First-principles data

Within r²SCAN, Zr₂HfO (C2/c, monoclinic) is found to have a calculated Eg of 0.00 eV.
CrTi₂HfC₄ (C2/m, monoclinic) was studied in PBEsol, where its volume per atom equals 10.1 A^3/atom.
The As_Te defect (site 2 of 2) in SnPb₄Se₂Te₃ (C2/m, monoclinic) (1 in every 9 substituted) was studied in r²SCAN (remark: doubtful: the cells may differ in a second way, such as a distortion that only some of them made, so their differences needn't come from the stated change), where its lattice parameter a equals 7.864 Å, its lattice constant b equals 4.450 Å, its unit-cell edge length c equals 18.31 Å, its average bond length at the dopant site (6 nearest neighbors) equals 3.011 Å and its volume change per atom equals -1.252 %.
Within r2SCAN+SOC, the Au_Y× defect (next to 4 Al and 3 Au) in AlAu₃Y₄ (Pmm2, orthorhombic) (32-atom supercell) is found to have a density of states within about 0.4 eV of the Fermi energy of 0.686 states/eV per atom.
Si3Ge2Sn (I-4m2) was studied in WC (remark: doubtful: it includes the strain energy of another functional's geometry), where its ΔHf equals 0.07 eV/atom.
SrMoF6 (I4/m) was studied in PBEsol, where its ΔHf equals -2.99 eV/atom.
Within HISS, the (001) surface of RhGeTe (Pbca, orthorhombic) (d_slab = 11.5 Å) is found to have a calculated minimum direct energy gap of 1.100 eV.
Within HSE06, a (110) slab of Ti₂CO (~8 Å thick, outermost Ti replaced by Mn) (remark: doubtful: the result may owe much to the strain of another method's geometry) is found to have a largest local spin magnetic moment μ_spin of 3.274 μ_B.